Calculated properties

formula; symmetry; method; magnetic moment [μB per atom]
Ag2Cs2Te4Zr; C222, No. 21; r2SCAN+rVV10; 0.00